{"formula": "Ni₃O₄", "sg": "#65", "case": "for T = 300 K", "xc": "r²SCAN+U", "median phonon group velocity (heat-carrying modes, κ_max direction) [km s⁻¹]": 3.0, "median lifetime of heat-carrying phonons along the direction of highest thermal conductivity [ps]": 9.9}